{"formula": "Sc2Zr2N3(31-1) surface", "sg": "C2/m, No. 12", "xc": "r2SCAN", "remark": "on (31−1), with the saddle 0.52 eV below the gas", "DFT-r2SCAN reaction barrier for H2O dissociation starting from the free molecule and clean surface [eV]": 0.00}
{"formula": "Mg2RhIn5(110) surface", "sg": "P4/mmm, No. 123", "xc": "r2SCAN", "remark": "on (110), with the saddle 0.35 eV below the gas", "DFT-r2SCAN reaction barrier for H2O dissociation starting from the free molecule and clean surface [eV]": 0.00}
{"formula": "YMoO3(121) surface", "sg": "Pnma, No. 62", "xc": "the study of a molecule's splitting in DFT (r2SCAN, on a path from the gas that only a learned potential relaxed)", "remark": "on (121)", "DFT-r2SCAN reaction barrier for H2O dissociation starting from the free molecule and clean surface [eV]": 0.00}
{"formula": "YIr3Ga2(10-11) surface", "sg": "P6/mmm, No. 191", "xc": "r2SCAN", "remark": "on the YIr2 side of (10−11), with the saddle 0.88 eV below the gas", "DFT-r2SCAN reaction barrier for H2O dissociation starting from the free molecule and clean surface [eV]": 0.00}
{"formula": "C54 titanium digermanide(311) surface", "xc": "r2SCAN", "remark": "on (311), with the saddle 0.50 eV below the gas", "DFT-r2SCAN reaction barrier for H2O dissociation starting from the free molecule and clean surface [eV]": 0.00}
{"formula": "TaFeB3(131) surface", "sg": "Cmcm, No. 63", "xc": "r2SCAN", "remark": "on (131), with the saddle 0.13 eV below the gas", "DFT-r2SCAN reaction barrier for H2O dissociation starting from the free molecule and clean surface [eV]": 0.00}
{"formula": "ZrCo3Ga2(10-14) surface", "sg": "P-3m1, No. 164", "xc": "r2SCAN", "remark": "on (10−14), with the saddle 0.55 eV below the gas", "DFT-r2SCAN reaction barrier for H2O dissociation starting from the free molecule and clean surface [eV]": 0.00}
{"formula": "ZrTa2AlC2(10-10) surface", "sg": "P63/mmc, No. 194", "xc": "r2SCAN", "remark": "on (10−10), with the saddle 0.41 eV below the gas", "DFT-r2SCAN reaction barrier for H2O dissociation starting from the free molecule and clean surface [eV]": 0.00}
{"formula": "Nb3Ru5B2(100) surface", "sg": "P4/mbm, No. 127", "xc": "r2SCAN", "remark": "on the Nb side of (100), with the saddle 0.85 eV below the gas", "DFT-r2SCAN reaction barrier for H2O dissociation starting from the free molecule and clean surface [eV]": 0.00}
{"formula": "Ti3N2(11-23) surface", "sg": "R-3c, No. 167", "xc": "r2SCAN", "remark": "on (11−23), with the saddle 1.36 eV below the gas", "DFT-r2SCAN reaction barrier for H2O dissociation starting from the free molecule and clean surface [eV]": 0.00}
{"formula": "RhInSb(111) surface", "sg": "Cmce, No. 64", "xc": "r2SCAN", "remark": "on (111), O next to In, H to Rh", "DFT-r2SCAN reaction barrier for H2O dissociation starting from the free molecule and clean surface [eV]": 0.33, "DFT-r2SCAN reaction barrier for H2O dissociation from the adsorbed molecular precursor [eV]": 0.82, "TS energy for H2O bond scission calculated with the r2SCAN meta-GGA [eV]": 0.329}
{"formula": "orthorhombic ruthenium diboride(110) surface", "xc": "r2SCAN", "remark": "on (110), with the saddle 0.19 eV below the gas", "DFT-r2SCAN reaction barrier for H2O dissociation starting from the free molecule and clean surface [eV]": 0.00}
{"formula": "Li12Ag6In(0001) surface", "sg": "R-3, No. 148", "xc": "r2SCAN", "remark": "on (0001), with the saddle 0.63 eV below the gas", "DFT-r2SCAN reaction barrier for H2O dissociation starting from the free molecule and clean surface [eV]": 0.00}
{"formula": "MgHf3N4(100) surface", "sg": "Cmmm, No. 65", "xc": "r2SCAN", "remark": "on the MgHfN2 side of (100), with the saddle 0.62 eV below the gas", "DFT-r2SCAN reaction barrier for H2O dissociation starting from the free molecule and clean surface [eV]": 0.00}
{"formula": "BeGeSb2(110) surface", "sg": "I-42d, No. 122", "xc": "r2SCAN", "remark": "on (110), with the saddle 0.46 eV below the gas", "DFT-r2SCAN reaction barrier for H2O dissociation starting from the free molecule and clean surface [eV]": 0.00}
{"formula": "BaPdGa2Ge(103) surface", "sg": "I4mm, No. 107", "xc": "r2SCAN", "remark": "on the Ga side of (103), with the saddle 0.27 eV below the gas", "DFT-r2SCAN reaction barrier for H2O dissociation starting from the free molecule and clean surface [eV]": 0.00}
{"formula": "BaCoSi2", "sg": "Pmmn", "case": "(001) surface", "xc": "r2SCAN", "remark": "on (001), with the saddle 0.63 eV below the gas", "DFT-r2SCAN reaction barrier for H2O dissociation starting from the free molecule and clean surface [eV]": 0.00}
{"formula": "ThRu3B2(11-21) surface", "sg": "P6/mmm, No. 191", "xc": "r2SCAN", "remark": "on (11−21), with the saddle 0.67 eV below the gas", "DFT-r2SCAN reaction barrier for H2O dissociation starting from the free molecule and clean surface [eV]": 0.00}
{"formula": "NbRuB(010) surface", "sg": "Cmcm, No. 63", "xc": "r2SCAN", "remark": "on (010), with the saddle 0.26 eV below the gas", "DFT-r2SCAN reaction barrier for H2O dissociation starting from the free molecule and clean surface [eV]": 0.00}
{"formula": "Ta2NbRu", "sg": "Fm-3m", "case": "(110) surface", "xc": "r2SCAN", "remark": "on (110), with the saddle 0.53 eV below the gas", "DFT-r2SCAN reaction barrier for H2O dissociation starting from the free molecule and clean surface [eV]": 0.00}
{"formula": "YFe4Al8(100) surface", "sg": "I4/mmm, No. 139", "xc": "r2SCAN", "remark": "on the YAl4 side of (100)", "DFT-r2SCAN reaction barrier for H2O dissociation starting from the free molecule and clean surface [eV]": 0.00}
{"formula": "Ti7Sn4(02-21) surface", "sg": "R-3m, No. 166", "xc": "r2SCAN", "remark": "on (02−21)", "DFT-r2SCAN reaction barrier for H2O dissociation starting from the free molecule and clean surface [eV]": 0.00}
{"formula": "Nb2WMo2(010) surface", "sg": "Cmcm, No. 63", "xc": "r2SCAN", "remark": "on (010), with the saddle 0.37 eV below the gas", "DFT-r2SCAN reaction barrier for H2O dissociation starting from the free molecule and clean surface [eV]": 0.00}
{"formula": "Hf4TiN4(001) surface", "sg": "I4/m, No. 87", "xc": "r2SCAN", "remark": "on (001), with the saddle 0.20 eV below the gas", "DFT-r2SCAN reaction barrier for H2O dissociation starting from the free molecule and clean surface [eV]": 0.00}